| Crystal | Space group | Method | Result |
|---|---|---|---|
| Ti6C2O3N | C2/m, no. 12 | r²SCAN | resistivity times mean free path along worst axis 25.8 ×10⁻¹⁶ Ω m² |
| PaTl5S4 | C2/m, no. 12 | r2SCAN+rVV10 | mean Bader basin volume (Tl) 30.6 Å³; mean Bader basin volume (Pa) 20.4 Å³; mean Bader basin volume (S) 27.7 Å³ |
| ordered BaSe0.5S0.5 | R3m, no. 160 | r2SCAN+rVV10 | electron density of states mass 1.3 m_e; effective density of conduction states at 300 K 3.7e+19 per cm³; distance to the next conduction band 1.84 eV; hole mass 0.75 m_e; hole density of states mass 0.90 m_e; effective density of valence states at 300 K 2.2e+19 per cm³ |
| ScPaSr2As4 | P2/m, no. 10 | r2SCAN+rVV10 | electron mass (at 3° from [101]) 0.30 m_e; electron mass (along b) 0.37 m_e; electron mass (at 6° from [10−1]) 1.6 m_e |